formula  symmetry  functional  max. polar LO freq. [cm^-1]
BaZn(SO₄)₂  P3̄, no. 147  r2SCAN meta-GGA  1213
ordered Sn₀.₅Ge₀.₂₅Si₀.₂₅  I4̄2d, no. 122  r2SCAN meta-GGA  344
Mg₂FeF₆  P4₂/mnm, no. 136  r2SCAN+U and HSE06  600
SrPuO₄  C2/m, no. 12  r2SCAN and HSE06  742
Zn2GaPN4  I-4  r2SCAN meta-GGA  971
La₃Au₃Sb₄  I4̄3d, no. 220  r2SCAN and r2SCAN+rVV10  153
MgNiO₂  R3̄m, no. 166  r2SCAN+U and HSE06  674
(H₃O)₂ZrF₆  C2/c, no. 15  r2SCAN and r2SCAN+rVV10  3122